Simulation summary

r²SCAN gives AuC2STa4 in P-6m2 a number of 3p electrons per sulfur atom in filled states of 4.5 and a band center ε_3p − EF of occupied S states of -6.47 eV.

r2SCAN+U+rVV10 gives Br6CaTlV in C2/c a number of 6s electrons per thallium atom in filled states of 2.0, an occupied Tl 6s band center relative to the valence band maximum of -3.45 eV, a number of 6p electrons per thallium atom in filled states of 0.8, a number of 3d electrons per vanadium atom in filled states of 3.4, an occupied V 3d band center relative to the valence band maximum of -1.88 eV and a number of 4p electrons per bromine atom in filled states of 5.5.

r²SCAN gives KCoOsP2 in I-4m2 a number of 3p electrons per potassium atom in filled states of 6.0, a band center ε_3p − EF of occupied K states of -14.73 eV, a number of 3d electrons per cobalt atom in filled states of 8.0, a band center ε_3d − EF of occupied Co states of -1.68 eV, a number of 5d electrons per osmium atom in filled states of 7.2 and a band center ε_5d − EF of occupied Os states of -3.40 eV.

r²SCAN predicts that In7Sr in Fm-3m has a number of 5s electrons per indium atom in filled states of 1.4, a band center ε_5s − EF of occupied In states of -4.63 eV, a number of 5p electrons per indium atom in filled states of 1.8 and a band center ε_5p − EF of occupied In states of -2.98 eV.

r²SCAN predicts that Al6CaZn2 in P4/mmm has a number of 3d electrons per zinc atom in filled states of 9.9, a band center ε_3d − EF of occupied Zn states of -7.74 eV, a number of 3p electrons per aluminum atom in filled states of 2.3 and a band center ε_3p − EF of occupied Al states of -3.96 eV.

r2SCAN+rVV10 gives C38H8F20Mo2N2O8 in P-1 a number of 2p electrons per nitrogen atom in filled states of 3.3, an occupied N 2p band center relative to the valence band maximum of -5.05 eV, a number of 1s electrons per hydrogen atom in filled states of 0.6, an occupied H 1s band center relative to the valence band maximum of -7.03 eV, a number of 4d electrons per molybdenum atom in filled states of 4.5 and an occupied Mo 4d band center relative to the valence band maximum of -1.91 eV.

r2SCAN+rVV10 predicts that AgCl7CsPb2 in I-4m2 has a number of 6p electrons per lead atom in filled states of 1.4, a number of 3p electrons per chlorine atom in filled states of 5.5 and a band center ε_3p − EF of occupied Cl states of -2.30 eV.

r2SCAN+rVV10 predicts that PrFe(CN)6·4H2O in Cmcm has a number of 2p electrons per oxygen atom in filled states of 5.0, an occupied O 2p band center relative to the valence band maximum of -4.28 eV, a number of 2p electrons per nitrogen atom in filled states of 3.6, an occupied N 2p band center relative to the valence band maximum of -2.96 eV, a number of 1s electrons per hydrogen atom in filled states of 0.3 and an occupied H 1s band center relative to the valence band maximum of -7.42 eV.

r²SCAN gives La3RuPd2 in P4/mmm a number of 4d electrons per palladium atom in filled states of 9.3 and a band center ε_4d − EF of occupied Pd states of -3.27 eV.

r²SCAN predicts that Ba2Pt4Ge3As in P-4m2 has a number of 5p electrons per barium atom in filled states of 6.0, a band center ε_5p − EF of occupied Ba states of -13.20 eV, a number of 5d electrons per platinum atom in filled states of 9.1, a band center ε_5d − EF of occupied Pt states of -3.52 eV, a number of 4s electrons per germanium atom in filled states of 1.6 and a band center ε_4s − EF of occupied Ge states of -8.73 eV.

r²SCAN gives IrMoNb14 in P4/mmm a number of 4d electrons per niobium atom in filled states of 4.2, a band center ε_4d − EF of occupied Nb states of -1.77 eV, a number of 4d electrons per molybdenum atom in filled states of 5.2, a band center ε_4d − EF of occupied Mo states of -1.94 eV, a number of 5d electrons per iridium atom in filled states of 7.8 and a band center ε_5d − EF of occupied Ir states of -3.39 eV.

r2SCAN+U predicts that CCuO5Sr2 in I-42m has a number of 3d electrons per copper atom in filled states of 9.2, an occupied Cu 3d band center relative to the valence band maximum of -3.82 eV, a number of 2p electrons per carbon atom in filled states of 1.4, an occupied C 2p band center relative to the valence band maximum of -7.37 eV, a number of 2p electrons per oxygen atom in filled states of 5.0 and an occupied O 2p band center relative to the valence band maximum of -3.58 eV.

r²SCAN gives Cu2Ge4TiZr in P4mm a number of 4s electrons per germanium atom in filled states of 1.4, a band center ε_4s − EF of occupied Ge states of -8.72 eV, a number of 4p electrons per germanium atom in filled states of 2.9 and a band center ε_4p − EF of occupied Ge states of -3.29 eV.

r²SCAN predicts that Be2Ca2CuP3 in P6_3/mmc has a number of 3d electrons per copper atom in filled states of 9.8, a band center ε_3d − EF of occupied Cu states of -4.09 eV, a number of 3p electrons per phosphorus atom in filled states of 4.3 and a band center ε_3p − EF of occupied P states of -3.92 eV.

r²SCAN predicts that Au4In3Sb3 in P3m1 has a number of 5s electrons per antimony atom in filled states of 1.8, a band center ε_5s − EF of occupied Sb states of -9.21 eV, a number of 5p electrons per antimony atom in filled states of 3.3 and a band center ε_5p − EF of occupied Sb states of -3.46 eV.

r²SCAN predicts that TaGe2 in I4/mmm has a number of 5d electrons per tantalum atom in filled states of 4.2, a band center ε_5d − EF of occupied Ta states of -2.29 eV, a number of 4s electrons per germanium atom in filled states of 1.4, a band center ε_4s − EF of occupied Ge states of -8.35 eV, a number of 4p electrons per germanium atom in filled states of 2.7 and a band center ε_4p − EF of occupied Ge states of -3.63 eV.

r2SCAN+rVV10 gives C15H15F3N4O2 in P-1 a number of 2p electrons per carbon atom in filled states of 2.6, an occupied C 2p band center relative to the valence band maximum of -5.60 eV, a number of 1s electrons per hydrogen atom in filled states of 0.6, an occupied H 1s band center relative to the valence band maximum of -6.80 eV, a number of 2p electrons per oxygen atom in filled states of 4.7 and an occupied O 2p band center relative to the valence band maximum of -4.42 eV.

r²SCAN predicts that AsHO5Sn in P-1 has a number of 5s electrons per tin atom in filled states of 0.6, an occupied Sn 5s band center relative to the valence band maximum of -7.18 eV, a number of 5p electrons per tin atom in filled states of 0.9, an occupied Sn 5p band center relative to the valence band maximum of -4.47 eV, a number of 1s electrons per hydrogen atom in filled states of 0.3 and an occupied H 1s band center relative to the valence band maximum of -5.84 eV.

r²SCAN predicts that GaOScY2 in P4/mmm has a number of 4d electrons per yttrium atom in filled states of 2.1, a band center ε_4d − EF of occupied Y states of -2.35 eV, a number of 3d electrons per scandium atom in filled states of 1.7, a band center ε_3d − EF of occupied Sc states of -2.00 eV, a number of 4s electrons per gallium atom in filled states of 1.2 and a band center ε_4s − EF of occupied Ga states of -6.58 eV.

r2SCAN+rVV10 gives AgNpSe3Tl in Cmcm a number of 5f electrons per neptunium atom in filled states of 4.0, an occupied Np 5f band center relative to the valence band maximum of -0.82 eV, a number of 4p electrons per selenium atom in filled states of 4.5 and an occupied Se 4p band center relative to the valence band maximum of -2.11 eV.

r²SCAN predicts that La2CoIrN in P4/mmm has a number of 5d electrons per iridium atom in filled states of 8.1, a band center ε_5d − EF of occupied Ir states of -2.05 eV, a number of 2p electrons per nitrogen atom in filled states of 4.1 and a band center ε_2p − EF of occupied N states of -4.09 eV.

r2SCAN+rVV10 gives PuSe4SnTl2 in P2/m a number of 5s electrons per tin atom in filled states of 1.8, a band center ε_5s − EF of occupied Sn states of -5.63 eV, a number of 5p electrons per tin atom in filled states of 1.7, a number of 4p electrons per selenium atom in filled states of 4.4 and a band center ε_4p − EF of occupied Se states of -2.63 eV.

r²SCAN gives BaP2Rh5 in Immm a number of 5p electrons per barium atom in filled states of 5.9, a band center ε_5p − EF of occupied Ba states of -12.95 eV, a number of 4d electrons per rhodium atom in filled states of 8.3, a band center ε_4d − EF of occupied Rh states of -2.51 eV, a number of 3p electrons per phosphorus atom in filled states of 3.4 and a band center ε_3p − EF of occupied P states of -5.27 eV.

r²SCAN gives Ba2PPd6Sb in R-3m a number of 5p electrons per barium atom in filled states of 6.0, a band center ε_5p − EF of occupied Ba states of -13.72 eV, a number of 4d electrons per palladium atom in filled states of 9.4, a band center ε_4d − EF of occupied Pd states of -2.84 eV, a number of 5s electrons per antimony atom in filled states of 1.5 and a band center ε_5s − EF of occupied Sb states of -10.34 eV.

r²SCAN gives SrCu6Al in Immm a number of 3d electrons per copper atom in filled states of 9.8, a band center ε_3d − EF of occupied Cu states of -3.11 eV, a number of 3p electrons per aluminum atom in filled states of 3.0 and a band center ε_3p − EF of occupied Al states of -3.16 eV.

r²SCAN predicts that O6P2Yb in Cc has a number of 2p electrons per oxygen atom in filled states of 4.5 and an occupied O 2p band center relative to the valence band maximum of -8.29 eV.

r²SCAN predicts that Al8Fe4Mg in I4/mmm has a number of 3d electrons per iron atom in filled states of 7.0, a band center ε_3d − EF of occupied Fe states of -2.43 eV, a number of 3p electrons per aluminum atom in filled states of 2.4 and a band center ε_3p − EF of occupied Al states of -3.99 eV.

r²SCAN predicts that B6Ba7O18Rh in R-3 has a number of 2p electrons per oxygen atom in filled states of 5.1 and an occupied O 2p band center relative to the valence band maximum of -2.67 eV.

r²SCAN predicts that CaCuScTeS2 in Cmcm has a number of 3d electrons per copper atom in filled states of 9.7, an occupied Cu 3d band center relative to the valence band maximum of -3.07 eV, a number of 3d electrons per scandium atom in filled states of 1.7, a number of 5s electrons per tellurium atom in filled states of 1.8, an occupied Te 5s band center relative to the valence band maximum of -11.75 eV and a number of 5p electrons per tellurium atom in filled states of 4.9.

r2SCAN+rVV10 predicts that F8H2PbPt in C2/m has a number of 1s electrons per hydrogen atom in filled states of 0.3, an occupied H 1s band center relative to the valence band maximum of -7.66 eV, a number of 2p electrons per fluorine atom in filled states of 5.5 and an occupied F 2p band center relative to the valence band maximum of -3.97 eV.

r2SCAN+rVV10 gives BiIrLa3O in P2_1/m a number of 5d electrons per lanthanum atom in filled states of 1.8, a band center ε_5d − EF of occupied La states of -2.78 eV, a number of 4f electrons per lanthanum atom in filled states of 0.2, a band center ε_4f − EF of occupied La states of -2.45 eV, a number of 5d electrons per iridium atom in filled states of 8.1 and a band center ε_5d − EF of occupied Ir states of -2.51 eV.

r²SCAN predicts that Cs2K2TeO5 in P42/mnm has a number of 5p electrons per tellurium atom in filled states of 1.4, an occupied Te 5p band center relative to the valence band maximum of -4.35 eV, a number of 2p electrons per oxygen atom in filled states of 5.1 and an occupied O 2p band center relative to the valence band maximum of -1.73 eV.